DFT results

reaction MoCl4I(g) + e⁻ → MoCl4(g) + I⁻(g) by ωB97M-V//ωB97X-D3(BJ) (remark: not checked against measurements) → thermochemical threshold at 0 K -2.58 eV
gas-phase dissociative electron attachment e⁻ + SiH2Me2 → SiHMe2 + H⁻ by PBE0-D3(BJ)//ωB97X-D3(BJ) (remark: not checked against measurements) → thermochemical threshold at 0 K 3.18 eV
gas-phase DEA pathway of BH2(CO) with BH2⁻ as the ionic fragment and CO as the neutral fragment by B2GP-PLYP-D3(BJ)//ωB97X-D3(BJ) (remark: not checked against measurements; a ground state's spin is unsure) → thermochemical threshold at 0 K 2.06 eV
dissociative electron ionisation of an isolated RuI2(CO) molecule into RuI2⁺, neutral CO and 2 outgoing electrons by PBE0-D3(BJ)//ωB97X-D3(BJ) (remark: not checked against measurements; a ground state's spin is unsure) → thermochemical threshold at 0 K 10.46 eV
gas-phase dissociative electron attachment e⁻ + Ir(acac)(C4H6) → Ir(C4H6)⁻ + acac, acac: acetylacetonato, ligand: butadiene by r²SCAN-D4//ωB97X-D3(BJ) (remark: not checked against measurements) → thermochemical threshold at 0 K 4.09 eV
the gas-phase dissociative ionization e⁻ + ICl3 → ICl2 + Cl⁺ + 2 e⁻ by CCSD(T)//ωB97X-D3(BJ) (remark: not checked against measurements) → thermochemical threshold at 0 K 14.51 eV
the gas-phase dissociative electron attachment e⁻ + Ti(O)H → TiH + O⁻ by ωB97M-V//ωB97X-D3(BJ) (remark: not checked against measurements; unsure, as CCSD(T) disagrees) → thermochemical threshold at 0 K 5.43 eV
the gas-phase dissociative ionization e⁻ + InF3(SMe2) → InF3⁺ + Me2S + 2 e⁻ by r²SCAN-D4//ωB97X-D3(BJ) (remark: not checked against measurements) → thermochemical threshold at 0 K 13.92 eV
gas-phase DEA pathway of Mo(CO)2(PF3) with Mo(CO)2⁻ as the ionic fragment and PF3 as the neutral fragment by B2GP-PLYP-D3(BJ)//ωB97X-D3(BJ) (remark: not checked against measurements) → thermochemical threshold at 0 K 1.34 eV
gas-phase ion-pair formation e⁻ + TiCl3(OiPr) → TiCl3⁻ + OiPr⁺ (rearranged) + e⁻ by B2GP-PLYP-D3(BJ)//ωB97X-D3(BJ) (remark: not checked against measurements) → thermochemical threshold at 0 K 8.04 eV
gas-phase ion-pair formation e⁻ + SiH(NEt2)2 → Si(NEt2)2⁺ + H⁻ + e⁻ by r²SCAN-D4//ωB97X-D3(BJ) (remark: not checked against measurements) → thermochemical threshold at 0 K 8.24 eV
the gas-phase ion-pair formation e⁻ + In(allyl)2 → In(allyl)⁺ + allyl⁻ + e⁻ by PBE0-D3(BJ)//ωB97X-D3(BJ) (remark: not checked against measurements) → thermochemical threshold at 0 K 6.73 eV